Computed values

According to r2SCAN, tetragonal Cr9Pt18C in I4/mmm, No. 139 (spin polarization neglected) has a formation energy per atom of -0.10 eV per atom.

According to r2SCAN, triclinic PtAg40Au15 in P1, No. 1 has a bulk modulus B0 of 117 GPa.

At the r2SCAN+rVV10 level, monoclinic Mg3Te2Se in Cc, No. 9 shows a bulk modulus B0 of 42 GPa.

According to HSE06, orthorhombic CsTmZnSe3 in Cmcm, No. 63 (remark: 4f levels left out) has a calculated energy gap of 3.07 eV.